- a-InGaZnO4 (cooling rate 3 K/ps), O atom (neighbours Ga at 1.83 Å (which has 4 O), Zn at 1.93 Å (5 O), In at 2.05 Å (5 O)), sample 3, generated by quenching, no defect introduced, smeared by 1 eV, energy axis anchored to the peak position measured for ZnO: r2SCAN with half a core hole (remark: such values missed their lab check; a learned potential made the glass) O K-edge absorption threshold (taken at a cross-section of 0.25 Mb) 532.00 eV, normalized first moment of the O K-edge XAS spectrum over 528–548 eV 538.70 eV, 1st peak energy in O K-XANES (of 3 peaks) 535.9 eV, O K-edge NEXAFS peak energy (2nd peak out of 3) 541.9 eV, O K-edge absorption peak energy (3rd of 3 peaks) 545.2 eV